Calculated properties

[B3LYP-D4/C-PCM with no outer waters] [PbCl4(H2O)]2− in water, roughly square pyramidal, singlet: shortest lead–chlorine bond length = 2.791 angstrom, longest Pb–Cl bond length = 3.060 angstrom, r(Pb–O_water) = 2.602 angstrom